Computed values

Compound & Symmetry & Functional & Remark & Formation energy [eV per atom] \\
\hline
MgScCu$_{2}$Ga$_{2}$ & No. 164 & hybrid DFT (HSE06) & doubtful: it includes the strain energy of another functional's geometry & -0.4 \\
HfSnO$_{4}$ & No. 11 & DFT (r2SCAN) & - & -2.8 \\